r2SCAN gives Sc4C2Se (space group R-3m) a mass density of 3.92 g/cm³, a signed distance to the hull of all other phases (positive above) of 28 meV/atom, a cohesive energy per atom of 5.86 eV/atom and a DOS at the Fermi level of 0.26 per eV per atom.
r2SCAN+rVV10 gives Cd2Zn2Te3Se (space group C2) a mass density of 5.73 g/cm³, a signed distance to the hull of all other phases (positive above) of 23 meV/atom and a cohesive energy per atom of 2.59 eV/atom.
r2SCAN+rVV10 predicts that orthorhombic barium zinc oxysulfide (BaZnOS) (space group No. 63) has a mass density of 5.42 g/cm³, a signed distance to the hull of all other phases (positive above) of -39 meV/atom and a cohesive energy per atom of 4.55 eV/atom.
r2SCAN+rVV10 gives Ba4Si2Te5Se3 (space group P1) a mass density of 5.11 g/cm³, a signed distance to the hull of all other phases (positive above) of 7 meV/atom and a cohesive energy per atom of 4.24 eV/atom.
r2SCAN+rVV10 gives trigonal TlInS (space group No. 157) a mass density of 7.21 g/cm³, a signed distance to the hull of all other phases (positive above) of 58 meV/atom, a cohesive energy per atom of 3.11 eV/atom and a DOS at the Fermi level of 0.05 per eV per atom.
vdW-DF-cx gives monoclinic CrTeSe4 (space group No. 10) a mass density of 6.01 g/cm³, a signed distance to the hull of all other phases (positive above) of 38 meV/atom and a DOS at the Fermi level of 0.31 per eV per atom.
r2SCAN+rVV10 predicts that LaSnBi (space group P4/nmm) has a mass density of 8.24 g/cm³, a signed distance to the hull of all other phases (positive above) of 126 meV/atom, a cohesive energy per atom of 4.16 eV/atom and a DOS at the Fermi level of 0.57 per eV per atom.
r2SCAN gives orthorhombic V10BeSi2C3 (space group No. 65) (non-spin-polarized) a mass density of 5.81 g/cm³, a cohesive energy per atom of 5.72 eV/atom and a DOS at the Fermi level of 0.379 per eV per atom.
optB86b-vdW gives rhombohedral Bi2TeSe2 (space group No. 160) a mass density of 7.59 g/cm³ and a signed distance to the hull of all other phases (positive above) of -1 meV/atom. In experiments on Bi2TeSe2 (tetradymite structure, R-3m), the density is 7.94 g/cm³ (from X-ray cell).
r2SCAN+rVV10 gives monoclinic NaSrSnNbO6 (space group No. 4) a mass density of 5.57 g/cm³, a signed distance to the hull of all other phases (positive above) of -2 meV/atom and a cohesive energy per atom of 5.72 eV/atom.
r2SCAN predicts that triclinic TlAl7Te16O44 (space group No. 1) has a mass density of 5.17 g/cm³, a signed distance to the hull of all other phases (positive above) of 26 meV/atom and a cohesive energy per atom of 4.40 eV/atom.
r2SCAN+rVV10 gives orthorhombic Ho4OsGe (space group No. 62) a mass density of 10.65 g/cm³, a signed distance to the hull of all other phases (positive above) of 26 meV/atom and a DOS at the Fermi level of 0.57 per eV per atom.
r2SCAN predicts that orthorhombic CaPtIn2 (space group No. 63) has a mass density of 8.51 g/cm³, a signed distance to the hull of all other phases (positive above) of -52 meV/atom, a cohesive energy per atom of 3.96 eV/atom and a DOS at the Fermi level of 0.40 per eV per atom.
r2SCAN+U predicts that tetragonal CuMg24Ni7O32 (space group No. 123) has a mass density of 4.41 g/cm³ and a signed distance to the hull of all other phases (positive above) of 7 meV/atom.
r2SCAN gives triclinic Ga10Ge2O19 (space group No. 1) a mass density of 4.89 g/cm³, a signed distance to the hull of all other phases (positive above) of 58 meV/atom and a cohesive energy per atom of 4.88 eV/atom.
r2SCAN+rVV10 gives tetragonal ZrAuGe2 (space group No. 123) a mass density of 10.18 g/cm³, a cohesive energy per atom of 4.86 eV/atom and a DOS at the Fermi level of 0.361 per eV per atom.
r2SCAN predicts that tetragonal lithium scandate (LiScO2) (space group No. 141) has a mass density of 3.44 g/cm³, a signed distance to the hull of all other phases (positive above) of -68 meV/atom and a cohesive energy per atom of 6.06 eV/atom.
r2SCAN predicts that trigonal Gd2HfN3 (space group No. 164) has a mass density of 10.70 g/cm³, a signed distance to the hull of all other phases (positive above) of 12 meV/atom, a cohesive energy per atom of 6.65 eV/atom and a DOS at the Fermi level of 0.18 per eV per atom.
r2SCAN gives monoclinic Zr2V2FeCo (space group No. 11) a mass density of 7.13 g/cm³, a signed distance to the hull of all other phases (positive above) of 39 meV/atom, a cohesive energy per atom of 5.14 eV/atom and a DOS at the Fermi level of 0.84 per eV per atom.
r2SCAN+U predicts that La2MnTiO6 (space group P21/c) has a mass density of 6.19 g/cm³ and a signed distance to the hull of all other phases (positive above) of -24 meV/atom.
r2SCAN predicts that tetragonal Ba2MoO4 (space group No. 139) has a mass density of 6.57 g/cm³, a signed distance to the hull of all other phases (positive above) of -9 meV/atom, a cohesive energy per atom of 5.71 eV/atom and a DOS at the Fermi level of 0.19 per eV per atom.
r2SCAN gives tetragonal CoIn4 (space group No. 123) a mass density of 7.37 g/cm³, a signed distance to the hull of all other phases (positive above) of 65 meV/atom, a cohesive energy per atom of 2.81 eV/atom and a DOS at the Fermi level of 0.44 per eV per atom.
r2SCAN gives triclinic Pd4Cu5Si (space group No. 2) a mass density of 9.92 g/cm³, a signed distance to the hull of all other phases (positive above) of 31 meV/atom, a cohesive energy per atom of 4.30 eV/atom and a DOS at the Fermi level of 0.28 per eV per atom.
r2SCAN+rVV10 predicts that trigonal ordered MgTe0.8Se0.2 (space group No. 156) has a mass density of 3.71 g/cm³, a signed distance to the hull of all other phases (positive above) of 19 meV/atom and a cohesive energy per atom of 3.28 eV/atom.